Simulation summary

Rb2TeO2F4 (space group #87), uniaxial ε_[100] = -2.25%, ε_⊥ = 0 | GGA-PBEsol | median of the energy distribution of optical transitions: 11.06 eV | total energy per atom referenced to zero strain: 1.285 meV/atom | σ (uniaxial, tension positive): -0.535 GPa
InAlSb2 (space group R3m), -2% biaxial strain in the (0001) plane | mBJ | harmonic mean of the directional hole effective masses: 0.165 m_e
half-Heusler PtTbSb | GGA-PBEsol | cell volume per atom: 23.3 Å³/atom
Sc6AlGaO (space group P4/nmm) | HSE03+SOC | near-Fermi-level density of states (DOS, window half-width ≈ 0.4 eV): 0.868 states/eV per atom
RhFe7 (space group Fm-3m), on the lattice of RhNi7 | HSE06 hybrid DFT | calculated bandgap energy: 0.00 eV
TlNb8 (space group #139) | PET-OMAD-S (machine-learned potential) | bulk modulus B_0: 145 GPa
Ru3Mo2 (space group #156), 8 GPa | MACE-MPA-0 (machine-learned potential) | cell volume per atom: 14.3 Å³/atom
Pt3CoLa2Ge4 (space group #115), non-spin-polarized | optB86b-vdW (remark: doubtful: it includes the strain energy of another functional's geometry) | energy relative to the ferromagnetically initialized state: 94.04 meV per Co atom
chalcopyrite GaAgSe2 | GGA-PBEsol | optical absorption threshold at 10 per micron: 1.776 eV | reflectivity R(λ = 589 nm): 35.29 % | n at 589 nm: 3.606 | n at 193 nm: 1.845 | optical extinction coefficient at a wavelength of 193 nm: 2.123 [observed: refractive index 2.8 (chalcopyrite)]
Ti2WMoCo8 (space group P3m1), at 3 GPa | r2SCAN meta-GGA | magnetic moment per atom: 0.87 μ_B/atom
Mg5Hg3S7Se (space group #156) | r2SCAN meta-GGA | calculated E_g^dir: 1.035 eV
BaPbSn2O6 (space group Amm2) | AM05 | cell volume per atom: 14.0 Å³/atom
pyrochlore Ta2Ca2O7, +2% isotropic strain within the (001) plane | r2SCAN meta-GGA | calculated bandgap energy: 2.62 eV
Cr3K2CsTe6 (space group #12), ferromagnetic (001) sheets with alternating magnetization | HSE06 hybrid DFT | largest single-site spin moment (m_max): 3.432 μB
Kr (space group #166) | LDA (VWN) (remark: doubtful: it includes the strain energy of another functional's geometry) | E − E_fcc: 3.80 meV/atom
Cu2HgTiS4 (space group I-42m), +2.25% uniaxial strain along [100], other dimensions held | GGA-PBEsol (remark: doubtful: the gap is so narrow that the bands may be inverted) | harmonic mean of the directional hole effective masses: 0.930 m_e
TaSiGe (space group #151) | SCAN (remark: doubtful: it includes the strain energy of another functional's geometry) | formation energy: -0.30 eV/atom
TaTi5Sb2 (space group #115), -2% axial strain in the [001] direction | AM05 | calculated bandgap energy: 0.00 eV
C14H24Si2 (space group #12) | HSE06+D3 (remark: doubtful) | effective mass of electrons: 2.32 m_e
InSc3O6 (space group #146) | WC (remark: doubtful: it includes the strain energy of another functional's geometry) | formation energy: -3.27 eV/atom
Fe7MnB8 (space group #8) | r2SCAN meta-GGA | magnetic moment per atom: 1.07 μ_B/atom
PtI2Br (space group #15) | MACE-MPA-0 (machine-learned potential) | cell volume per atom: 35.3 Å³/atom
Ni2CoRu5 (space group #139), 16 GPa | r2SCAN meta-GGA | magnetic moment per atom: 0.26 μ_B/atom
GeMg3O4 (space group #166) | PBEsol+U | calculated bandgap energy: 1.72 eV
Bi3O4Br (space group #123) | MACE-MPA-0 (machine-learned potential) | elastic stiffness c44: 7.28 GPa | Poisson's ratio (Voigt–Reuss–Hill average): 0.362 | longitudinal acoustic velocity (polycrystalline average): 3.445 km s⁻¹ | polycrystalline transverse sound velocity: 1.603 km s⁻¹ | θ_D^el: 201.8 K
WV3Ta2 (space group #166) | GGA-PBEsol | formation energy: -0.14 eV/atom
SnSrBaO4 (space group #36) | SevenNet-0 (machine-learned potential) | formation energy: -2.39 eV/atom
calcium titanate-type Al2MgO4, +1.2% isotropic strain within the (001) plane | HSE06+BSE | RI at 589 nm (incl. excitons): 1.811 [observed: unstrained Al2MgO4 (spinel, Fd-3m): refractive index 1.71 (at 589 nm, natural gem)]
GaCo6MgC2 (space group #225), non-spin-polarized | GGA-PBEsol | cell volume per atom: 10.2 Å³/atom
ZrAg2MgSe4 (space group #82), lattice fixed to that of MgAg2TiSe4 | r2SCAN+D3(BJ) | effective mass of electrons: 0.70 m_e
C15 Al2U | TM | magnetic moment per atom: 0.84 μ_B/atom
Mn2La (space group #227) | DFT-LDA (remark: not the ground state) | near-Fermi-level density of states (DOS, window half-width ≈ 0.2 eV): 1.393 states/eV per atom | DOS spin polarization near E_F: 10.21 % | largest single-site spin moment (m_max): 1.442 μB